First-principles data

Compound, Symmetry, System, expt., Method, Remark, Surface energy γ [J/m²]
ordered RbCl0.5Br0.5, No. 123, "(1 1 0) surface plane, 11.6 Å film", -, PW91, doubtful: it includes the strain energy of another functional's geometry, 0.2
potassium tetrachloroaurate, No. 140, "(1 0 0) surface plane, 10.6 Å film", -, PW91, doubtful: it includes the strain energy of another functional's geometry, 0.1
Ta2NbSi6, No. 21, "(0 0 1) surface plane, 13.2 Å film", -, DFT (PBE), -, 2.4
L21 NbRu2Al, -, "(1 1 0) surface plane, 6.5 Å film", -, DFT (r2SCAN), -, 2.8
petříčekite (copper diselenide), -, "(1 0 0) surface plane, 12.4 Å film", -, DFT (LDA), -, 0.7
VPt3, Pm-3m, "(111) surface, 9.0 Å film", -, MEAM (force field), -, 2.1
wurtzite indium nitride, -, "(11-20) surface plane, 5.3 Å film", -, PET-MAD-S 1.6+D3(BJ) (machine-learned potential), -, 1.7
In4GaAs2Sb3, Cm, "(010) surface, 4.4 Å film", -, r²SCAN+D3(BJ)-ATM, doubtful: it includes the strain energy of another functional's geometry, 0.5
ordered InP0.5As0.5, No. 166, "(11-20) surface plane, 5.9 Å film", -, DFT (r2SCAN), -, 0.8
manganese bismuth, No. 194, "(10-10) surface plane, 14.6 Å film", -, DFT (PBEsol), -, 0.8
Ir4ZnAlB4, No. 12, "(1 1 0) surface plane, 8.5 Å film", -, PET-OMat-S (machine-learned potential), -, 1.8
PtNiGe2, No. 31, "(1 0 0) surface plane, 5.4 Å film", -, DFT (PBEsol), -, 1.5
Heusler MnCo2Si, -, "(1 1 0) surface plane, 7.9 Å film", -, DFT (PBE), doubtful: it includes the strain energy of another functional's geometry, 2.3
trigonal lithium hexafluorozirconate, -, "(10-10) surface plane, 8.6 Å film", -, DFT (PBEsol), -, 0.3
antifluorite sodium telluride, -, "(1 1 1) surface plane, 4.1 Å film", -, revPBE, doubtful: it includes the strain energy of another functional's geometry, 0.1
Ta3CN2, No. 38, "(0 1 0) surface plane, 9.2 Å film", -, PET-OMAD-S (machine-learned potential), -, 3.2
GeSiO4, Pc, "(010) surface, 10.2 Å film", -, DFT (PBEsol), -, 1.3
zirconium monogermanide, No. 225, "(0 0 1) surface plane, 21.6 Å film", -, DFT (PBE), doubtful: it includes the strain energy of another functional's geometry, 0.8
Ca2Cu, No. 62, "(0 1 0) surface plane, 6.2 Å film", -, DFT (r2SCAN), doubtful: it includes the strain energy of another functional's geometry, 0.7
orthorhombic palladium monogermanide, -, "(0 1 0) surface plane, 5.3 Å film", -, DFT (r2SCAN), -, 1.2
PdAu, R-3m, "(11-20) surface, 8.5 Å film", -, EAM (force field), -, 1.4
molybdenum tetraboride, No. 71, "(1 1 0) surface plane, 7.6 Å film", -, PET-OMat-S (machine-learned potential), -, 1.9
AuGaTe2, P3m1, "(11-20) surface, 8.8 Å film", -, DFT (LDA), -, 0.2
Ag2CuIn, No. 156, "(11-20) surface plane, 8.9 Å film", -, DFT (r2SCAN), doubtful: it includes the strain energy of another functional's geometry, 0.6
Pb5S4Se, I4/mmm, "(110) surface, 11.8 Å film", -, DFT (r2SCAN), doubtful: it includes the strain energy of another functional's geometry, 0.2
zinc-blende gallium phosphide, No. 216, "(1 1 0) surface plane, 15.4 Å film", "surface energy 1.9 J/m² (zinc-blende, (110) face)", DFT (PBE), doubtful: it includes the strain energy of another functional's geometry, 0.8
ordered Hf0.4Zr0.2Ti0.4N, No. 44, "(0 1 0) surface plane, 4.4 Å film", -, r²SCAN+rVV10, doubtful: it includes the strain energy of another functional's geometry, 1.8
YScInN3, No. 107, "(1 1 0) surface plane, 7.0 Å film", -, DFT (LDA), doubtful: it includes the strain energy of another functional's geometry, 1.2
wurtzite ZnO, P63mc, "(10-10) surface, 11.4 Å film", -, DFT (r2SCAN), -, 1.1
MgAg3, I4/mmm, "(100) surface, 6.1 Å film", -, DFT (r2SCAN), doubtful: it includes the strain energy of another functional's geometry, 1.0
Li2RhGa, No. 216, "(1 1 0) surface plane, 4.2 Å film", -, DFT (PBEsol), -, 1.0
Co2GaSn, P4/mmm, "(110) surface, 4.3 Å film", -, SevenNet-0 (machine-learned potential), -, 0.9